DFT results

Q: What does DD-PBE0 on HSE06 geometries give for oxygen-site nitrogen paired with an indium vacancy in bixbyite In2O3 (charge +1, spin 1/2, on the In site with 6 O at a mean 2.19 Å, about C1 symmetry, nucleus: In with 5 O at 2.08 to 2.22 Å, 3.43 Å from the atom with the most spin) (remark: this charge is never the stable one; the isotropic part lacks core polarization)?
A: The ¹¹⁵In isotropic hyperfine constant is 13.4 MHz and the b(¹¹⁵In) (A∥ = a + 2b) is 1.23 MHz.

Task: estimate the PBEsol on HSE06 geometries result for phosphorus-site selenium paired with a phosphorus vacancy in InP (charge +1, spin 1/2, about C1 symmetry, nucleus: In with 4 P at 2.55 to 2.57 Å, 8.4 Å from the atom with the most spin) (remark: this charge is never the stable one; the isotropic part lacks core polarization).
Answer: ¹¹⁵In isotropic hyperfine constant 127 MHz and b(¹¹⁵In) (A∥ = a + 2b) 6.66 MHz